crystal  space group  system  method  remark  E_vac − E_CBM [eV]
argutite (GeO2)  -  (001) facet, 7.2 Å film  revTPSS  -  6.27
LaAsTe(010) surface  Pnma  8.3 Å film  r²SCAN  -  3.40
ordered Sn0.5Si0.5O2(100) surface  P-421m  6.8 Å film  HSE06@PBE  -  5.35
ordered Cd0.5Hg0.5Se0.5Te0.5(11-20) surface  P3m1  8.9 Å film  GGA-PBE  -  4.27
ordered W0.5Mo0.5Te2  -  two-dimensional structure  BLYP  -  3.56
ordered Na0.5Li2.5P(11-20) surface  P3m1  4.3 Å film  LDA  -  2.41
AlBN2(010) surface  Cm  5.4 Å film  HSE06@PBE  -  2.58
NbMoReS6  -  neutral S vacancy (next to 2 Mo and 1 Nb) in a sheet, 27-atom cell  r²SCAN  -  4.88
Ga6Te4SeS  -  two-dimensional structure  r²SCAN  doubtful  3.48
MgBe2Pb2S5(100) surface  C2/m  19.3 Å film  r²SCAN  -  4.84
GaAlN2  P3m1  (11-20) surface, 4.7 Å film  revPBE  -  3.53
wurtzite BP(10-10) surface  P63mc  8.3 Å film  AM05  -  4.30